First-principles data

NO(ads) on Ru(0001) (1.9 CH3C5H4/nm² preadsorbed), 1.59 nm² cell; rev-vdW-DF2; adsorbate net charge from Bader charge analysis: -0.78 e; work function change upon adsorption, ΔΦ: 0.20 eV; highest adsorbate normal-mode frequency (harmonic approximation): 1327 1/cm
COOH(ads) on Mo(321) with an initial acetylacetonate coverage of 1.8 per nm², 1.67 nm² cell, acac: acetylacetonate; rev-vdW-DF2 (remark: the layer has a lower arrangement that the search missed); adsorbate net charge from Bader charge analysis: -0.91 e; work function change upon adsorption, ΔΦ: 0.09 eV; highest adsorbate normal-mode frequency (harmonic approximation): 3519 1/cm